Simulation summary

When Zr2NbN3 in P-3m1, no. 164 is calculated with DFT-PBEsol, the modulus of rigidity is 164 GPa and the Young's modulus is 413 GPa.

When GaAl2Sb3 in Cc, no. 9 is calculated with r2SCAN+rVV10, the modulus of rigidity is 33 GPa and the Young's modulus is 83 GPa.

We ran r2SCAN+rVV10 on Ba3Hf2O7 in I4/mmm, no. 139 and found that its modulus of rigidity is 76 GPa and its Young's modulus is 193 GPa.

We ran DFT-r2SCAN on Na7Bi3Nb4O21 in R3, no. 146 and found that its modulus of rigidity is 37 GPa and its Young's modulus is 95 GPa.